Calculated properties

formula; space group; system; theory; lattice parameter a [Å]; cell length b [Å]; lattice parameter c [Å]; crystal density [g/cm^3]; mean nearest-neighbor separation [Å]; shortest bond length from Nb to its first coordination sphere [Å]
TaNb₃C₂N₂; C2/m, monoclinic; +1.5% biaxial strain in the (100) plane; PBE; 10.34; 3.188; 5.545; 9.476; 2.209; 2.197